Computed values

Calculations on NbFe4Si2 [P42/mnm] with r2SCAN yield a resistivity × MFP, worst axis of 17.8 ×10⁻¹⁶ Ω m² and a degree of transport spin polarisation of 27 %.

Calculations on ZrCo2Ni4 [I4/mmm] with r2SCAN yield a free-carrier plasma energy without interband screening of 3.90 eV, a minimum unscreened ħω_p over polarizations of 3.82 eV, an energy of the lowest plasmon mode of 13.70 eV, a −ε1/ε2 at 633 nm of 0.17, a solar absorptance αs (opaque) of 34 % and a T_lum (film thickness 10 nm) of 16 %.

With r2SCAN, we obtain for HfTi2NiPd3As4 [Pm] a resistivity × MFP, worst axis of 314 ×10⁻¹⁶ Ω m².

With r2SCAN, we obtain for V6Mo5Pd [Immm] a real dielectric function ε1(633 nm) of -7.4 and an Im(ε) at 633 nm of 32.

Calculations on Ca2AgGe [Fm-3m] with r2SCAN yield an imaginary part of the interband dielectric function at 0.5 eV of 2.4, an imaginary part of the interband dielectric function at 0.75 eV of 20, an imaginary part of the interband dielectric function at 1 eV of 24, an imaginary part of the interband dielectric function at 1.25 eV of 11, an imaginary part of the interband dielectric function at 1.5 eV of 16 and an imaginary part of the interband dielectric function at 2 eV of 20.

With HSE06, we obtain for AuOsBr6 [C2/m] a computed lowest direct bandgap of 1.31 eV.

Calculations on Hf6CoGe2 [P-62m] with r2SCAN yield a real dielectric function ε1(633 nm) of 0.21 and an Im(ε) at 633 nm of 21.

Calculations on FrPu2Cl6 [C2/m] with r²SCAN+rVV10 yield a nearest-neighbour Pu–Cl distance of 2.77 Å and a nearest-neighbour Fr–Cl distance of 3.48 Å.

Calculations on Ba3Ca4 [I4/mmm] with r2SCAN yield a plasma energy of 1.75 eV, a √⟨v_F²⟩ of 2.95 ×10⁵ m/s, a product of resistivity and mean free path of 51.8 ×10⁻¹⁶ Ω m², a min. plasma freq. of 1.61 eV, a maximum plasma frequency of 1.99 eV and a ρ0λ along the best axis of 41.0 ×10⁻¹⁶ Ω m².

With r2SCAN, we obtain for antiperovskite Mn3CuN [Pm-3m] a nearest-neighbour Mn–N distance of 1.97 Å and a nearest-neighbour Mn–Cu distance of 2.78 Å.

With r2SCAN, we obtain for K2Tl3OsO6 [C2/m] a site-averaged Os spin moment (incl. induced contributions) of 0.99 Bohr magnetons.

Calculations on LiAg2Al [Fm-3m] with r2SCAN yield a reflectance dip wavelength of 440 nm and a reflectance at the dip of 29 %.

Calculations on LaNi2Zn4 [P4_2/mnm] with r2SCAN yield a principal component of the electric field gradient at the lanthanum site of -10.7 ×10²¹ V/m², a (Vxx − Vyy)/Vzz at the La site of 0.77, a magnitude of e²qQ/h at the La site of 53.1 MHz, a highest pure quadrupole resonance frequency of lanthanum of 10.7 MHz, a principal component of the electric field gradient at the nickel site of 6.73 ×10²¹ V/m² and a (Vxx − Vyy)/Vzz at the Ni site of 0.00.

Calculations on La2MnIr4Ge3 [P-4m2] with r2SCAN (remark: metallic, and in good metals electrons carry most of the heat) yield a Pugh's ductility index (B/G) of 3.14, a longitudinal sound velocity of 4.32 km s⁻¹, a transverse acoustic velocity of 2.04 km s⁻¹, a Debye-averaged speed of sound of 2.30 km s⁻¹, a Debye temperature θD of 258 K and a κ_min of 0.66 W/mK.

With r2SCAN, we obtain for Nb2NiCu [P4/mmm] a magnitude of e²qQ/h at the Ni site of 7.41 MHz, a highest pure quadrupole resonance frequency of nickel of 3.70 MHz, a principal component of the electric field gradient at the copper site of -1.75 ×10²¹ V/m², a (Vxx − Vyy)/Vzz at the Cu site of 0.00, a magnitude of e²qQ/h at the Cu site of 9.33 MHz and a highest pure quadrupole resonance frequency of copper of 4.67 MHz.

Calculations on MnPd3Pt4 [C2/m] with r2SCAN yield an elastic constant C11 of 319 GPa, an elastic constant C12 of 155 GPa, an elastic constant C13 of 152 GPa, an elastic constant C22 of 328 GPa, an elastic constant C23 of 172 GPa and an elastic constant C33 of 349 GPa.